DD-PBE0 on HSE06 geometries run on wurtzite AlN (P63mc), Zr on Al's site next to interstitial H, charge +1, spin 1/2, about Cs symmetry, nucleus: N with 3 Al at 1.90 to 1.92 Å and 1 Zr at 2.09 Å, 2.19 Å from the atom with the most spin (remark: this charge is never the stable one) finished: a_iso(¹⁴N) = 6.56 MHz, ¹⁴N anisotropic hyperfine constant b (A∥ = a + 2b) = 2.99 MHz, ¹⁴N nuclear quadrupole coupling constant = -0.79 MHz, Voronoi spin population of the atom = 0.051 electrons
PBEsol on HSE06 geometries run on wurtzite GaN (P6_3mc, hexagonal), Cd–Zn defect pair (CdGa–ZnGa), charge -1, spin 1/2, about C1 symmetry, nucleus: N with 2 Ga at 1.91 to 1.92 Å, 1 Zn at 2.01 Å and 1 Cd at 2.22 Å, with the most spin finished: a_iso(¹⁴N) = 11.8 MHz, ¹⁴N anisotropic hyperfine constant b (A∥ = a + 2b) = 17.1 MHz, ¹⁴N nuclear quadrupole coupling constant = 2.28 MHz, Voronoi spin population of the atom = 0.363 electrons
r²SCAN on HSE06 geometries run on cubic BN (F-43m, cubic), Mn incorporated on the B sublattice (MnB), charge +2, spin 1, about Td symmetry, nucleus: N with 3 B at 1.58 Å and 1 Mn at 1.73 Å, 1.73 Å from the atom with the most spin, mean of 4 alike (remark: in a test radical the isotropic part was over 25% off the all-electron value) finished: a_iso(¹⁴N) = -2.58 MHz, ¹⁴N anisotropic hyperfine constant b (A∥ = a + 2b) = -1.67 MHz